Compound	Space group	Functional	Remark	Formation energy [eV atom⁻¹]
N2H8AtCl	F-43m	rVV10	-	-0.5
PdNiTi4	P4/mmm	PET-OMat-S (machine-learned potential)	-	-0.4
KCaBr3	R-3	r2SCAN	-	-2.3
TiSrN2	R-3m	PBEsol	-	-1.3
MgRbK3As2	R3m	SevenNet-0 (machine-learned potential)	-	-0.4
ordered Ba0.125Sr0.875Ge2	Pm	PBEsol	-	-0.5
Sn3WS5Se3	Pm	vdW-DF-cx	doubtful: it includes the strain energy of another functional's geometry	-0.4
V2Nb4CN5	P3m1	LDA	doubtful: it includes the strain energy of another functional's geometry	-1.3
GaAgZr4	I422	PBEsol	-	-0.2
GaAgV	P4/nmm	AM05	doubtful: it includes the strain energy of another functional's geometry	-0.1
Cd3PClI2	Pm	MS-PBEl	-	-0.5
PdIrLa2	Amm2	r2SCAN+D3(BJ)	-	-0.8
Zn2TiSnO6	R3	RPA@r2SCAN	-	-2.2
Cd2SnPbPSb3	P1	r2SCAN	-	0.0
Ca2BaO3	Immm	HSE06	-	-2.7
W3Ta	P4/mmm	RPA@r2SCAN	-	-0.1
ZrHfSe3Te	P3m1	rVV10	-	-1.2
AlLaOTe2	Pca2_1	PBEsol	-	-1.7
CaAsH	P2_1/m	PET-OMat-S (machine-learned potential)	-	-0.7
Li4HCl2Br	P2/m	PET-OMAD-S+D3(BJ) (machine-learned potential)	-	-1.5
AuFeSr2O6	R-3	HSE06	not the ground state; doubtful	-1.6
Ag4TiTe4	I-42m	PET-OMAD-S+D3(BJ) (machine-learned potential)	-	-0.1
Ti3ZrTa4Si4	C2/m	r2SCAN	-	-0.5
Hg4SSeTe2	P3m1	LDA	doubtful: it includes the strain energy of another functional's geometry	-0.1
Y2S2Se	Immm	r2SCAN	-	-2.4
Sc4S3O3	C2	r2SCAN	-	-2.9
HgZn2Se3	Cc	HSE06	-	-0.7
AgMgSr	P4/nmm	r2SCAN	-	-0.2
InGaBP3	Imm2	PET-MAD-S 1.6 (machine-learned potential)	-	-0.2
Ag3Pd2La	P6/mmm	SevenNet-l3i5 (machine-learned potential)	-	-0.4
ZrAgRbF6	P312	PET-MAD-S 1.6 (machine-learned potential)	-	-3.2
HgAgPSe4	Pc	r2SCAN+D3(BJ)-ATM	doubtful: it includes the strain energy of another functional's geometry	-0.2